First-principles data

Compound, Symmetry, Theory, Remark, Electron band mass [m₀]
Au4ZrS4, "I-42m, #121", DFT-HSE06, -, 0.19
CdPb3Sn2Se4Te2, "C2, #5", DFT-HSE06, doubtful, 0.20
Zn4Se3Te, "Cm, #8", DFT-PBEsol, -, 0.09
NaLiZrF6, P312, LDA (VWN), doubtful, 5.41